{"compound": "TlLaCd3Se5", "space_group": "#156", "method": "r2SCAN+rVV10", "heat of formation [eV per atom]": -1.08}
{"compound": "TlTaSe2", "space_group": "#187", "method": "r2SCAN", "heat of formation [eV per atom]": -0.76}
{"compound": "RbK3Nb3SbO12", "space_group": "#166", "method": "r2SCAN", "heat of formation [eV per atom]": -2.48}
{"compound": "SbSBr (antimony sulfide bromide)", "space_group": "#11", "method": "r2SCAN+D4", "heat of formation [eV per atom]": -0.48}
{"compound": "Y2MgTe2", "space_group": "P4/nmm", "method": "PBEsol", "heat of formation [eV per atom]": -1.05}
{"compound": "TiRhPdGa", "space_group": "#216", "method": "r2SCAN", "heat of formation [eV per atom]": -0.76}
{"compound": "LiCd3", "space_group": "I4/mmm", "method": "PBEsol", "heat of formation [eV per atom]": -0.19}
{"compound": "BaZrSe3 (barium zirconium selenide)", "space_group": "#36", "method": "r2SCAN+rVV10", "heat of formation [eV per atom]": -1.89}